First-principles data

| Formula | Space group | System | Functional | Remark | Result |
|---|---|---|---|---|---|
| tetragonal BaYCo4P4(101) | #123 | 14.1 Å thick film | PBEsol | - | work function 4.47 eV |
| Sr3SSe2 | Immm | (010) surface, 9.2 Å film | GW (G0W0@r²SCAN) | - | computed smallest valence-to-conduction band gap at the same k-point 4.452 eV |
| GaBiO4 | Cmmm | (100) surface, 9.9 Å film | HSE12 | - | electron affinity (EA) 7.66 eV |
| rhombohedral CoCu5Sn6(11-20) | #148 | 7.0 Å thick film | HSE06 | doubtful: it includes the strain energy of another functional's geometry | E_surf 0.99 J/m^2 |